InScGaAlO6 in R3 by DFT-PBE → CBM effective mass 0.36 m0
ZnPbPF(100) slab in P4/nmm, 5.9 Å thick film by HSE06@PBE → IP 5.24 eV
ordered Hf0.75Zr0.25S2, nanosheet by DFT-PBE → IP 6.43 eV
Al3AgLa(100) slab in I4mm, 6.6 Å thick film by r²SCAN+SOC → N(E) within ~0.2 eV of E_F 0.493 states/eV per atom
Sn2K2AsSb(11-20) slab in P3m1, 6.5 Å thick film by DFT-PBE → calculated band gap E_g 0.54 eV
alumotantite (TaAlO4) by PBE0@PBE → calculated direct gap E_g,dir 6.013 eV
wurtzite CdSe in P63mc by DFT-HSE06 → calculated largest energy gap near the Fermi level 1.489 eV, calculated energy gap between occupied and unoccupied states 1.489 eV; vs experiment: band gap 1.74 eV (hexagonal)
L12 Al3Hf(111) slab in Pm-3m, 16.4 Å thick film by DFT-PBEsol → average nearest-neighbour interatomic distance 2.825 Å, height difference between the highest and lowest nuclei in the film 14.41 Å, minimum interatomic distance 2.757 Å